When tetragonal AlNi4PdP (#123) is calculated with PBEsol, the density of states within about 0.2 eV of the Fermi level is 0.185 states/eV per atom, the shear modulus (Hill average) is 98.72 GPa, the Young's modulus (Hill average) is 255.4 GPa, the elastic constant C11 is 310.8 GPa, the elastic constant C12 is 168.7 GPa and the elastic constant C13 is 140.5 GPa.